Computed values

free-standing (001) slab of polar orthorhombic (Pca21) Hf0.5Zr0.5O2 with 6 cation layers, polar axis c, Hf and Zr in alternate planes, 1×2 cell, with 2 × (OH⁻ added on the positive face and H⁺ added on the negative face), doped with 1 La for Hf and 1 F for O per 53 Å² cell, dopants in the outermost cation layer at the polarization's positive face / LDA on r²SCAN+rVV10 geometries (remark: not checked against measurements) / solution energy (taking up hexagonal La2O3 and HF and giving off monoclinic HfO2 and H2O): -2.323 eV per La
a free-standing (111) film of 6 cation layers cut from polar orthorhombic (Pca21) ZrO2, polar axis c, with 1 × (OH⁻ added on the positive face and H⁺ added on the negative face), doped with 1 La for Zr and 1 interstitial H per 46 Å² cell, dopants in the outermost cation layer at the polarization's negative face / LDA on r²SCAN+rVV10 geometries (remark: not checked against measurements) / solution energy (taking up hexagonal La2O3 and H2O and giving off monoclinic ZrO2): -1.937 eV per La